Computed values

| Formula | Case | Method | Remark | Result |
|---|---|---|---|---|
| bare C54-TiSi2(001) | surface Ti atom (bonded to 8 Si, and to F of the adsorbate; level with the adsorbate-free surface's top heavy atom) beside intact adsorbed CF3, coverage 0.64 per nm² | PBEsol ΔSCF on r2SCAN+rVV10 geometries | its lab check passed, but had no case like this; the thin slab distorts; the surface is metastable, as it has a lower form | Ti 2p3/2 core-level shift with respect to the substrate line 0.55 eV |
| bare TiN(100) | surface Ti atom (bonded to 5 N, and to Cl and Ti of the adsorbate; level with the adsorbate-free surface's top heavy atom) beside the adsorbed product of the step TiCl4 → TiCl3* + Cl*, coverage 0.86 per nm² | r2SCAN ΔSCF on r2SCAN+rVV10 geometries | its lab check passed, but had no case like this; not fully relaxed in its magnetic state; the product may have lower forms | Ti 2p3/2 core-level shift with respect to the substrate line -0.10 eV; initial-state Ti 2p3/2 chemical shift referenced to the substrate signal -0.10 eV; core-hole screening contribution to the Ti 2p3/2 BE shift relative to the substrate signal 0.00 eV |
| hydroxylated anatase TiO₂(001) at a terminal OH coverage of 4.7 nm⁻² | surface Ti atom (bonded to 5 O, and to N of the adsorbate; 1.6 Å below the adsorbate-free surface's top heavy atom) beside intact adsorbed benzotriazole, surface concentration Γ = 0.78 nm⁻² | r2SCAN ΔSCF on r2SCAN+rVV10 geometries | its lab check passed, but had no case like this; the real surface's full reconstruction is left out; less sure for a transition metal in a compound | Ti 2p3/2 core-level shift with respect to the substrate line -0.03 eV; initial-state Ti 2p3/2 chemical shift referenced to the substrate signal -0.14 eV; core-hole screening contribution to the Ti 2p3/2 BE shift relative to the substrate signal 0.11 eV |
| hydroxylated m-HfO₂(1̄11) with terminal and bridging OH coverages of 2.3 and 2.3 nm⁻² | Ti atom (bonded to 4 O, and to O of the surface) of intact adsorbed Ti(OMe)4, surface concentration Γ = 0.76 nm⁻² | r2SCAN ΔSCF on r2SCAN+rVV10 geometries | not checked against measurements; a bond of the surface opens; less sure, as electrons probably drifted into a level that the hole pulls down; less sure for a transition metal in a compound | core-level Ti 2p3/2 binding-energy shift (relative to Ti bonded to 4 O in gaseous Ti(OMe)4) 0.60 eV; final-state (screening) part of the Ti 2p3/2 shift (relative to Ti bonded to 4 O in gaseous Ti(OMe)4) -1.48 eV |
| pristine am-Al₂O₃ surface | Ti atom (bonded to 4 Cl, and to 2 O of the surface) of intact adsorbed TiCl4, surface concentration Γ = 0.90 nm⁻² | HSE06 ΔSCF on r2SCAN+rVV10 geometries | not checked against measurements; one small patch, and a learned potential made the glass; at best metastable, as a reacted form is lower; less sure, as electrons probably drifted into a level that the hole pulls down; less sure for a transition metal in a compound | ΔEB(Ti 2p3/2) relative to Ti bound to 4 Cl in TiCl₄(g) -0.67 eV |
| Ge(100)-p(2×2) (clean, buckled dimers) | Ti atom (bonded to 4 N, and to Ge of the surface) of intact adsorbed Ti(NMe2)4, surface concentration Γ = 0.78 nm⁻² | PBEsol ΔSCF on r2SCAN+rVV10 geometries | not checked against measurements; less sure, as electrons probably drifted into a level that the hole pulls down; less sure for a transition metal in a compound | core-level Ti 2p3/2 binding-energy shift (relative to Ti bonded to 4 N in gaseous Ti(NMe2)4) -0.06 eV |